Ba₂Hg (P4/mmm) was studied in DFT-r2SCAN, where its net magnetization equals 0.03 μ_B/atom.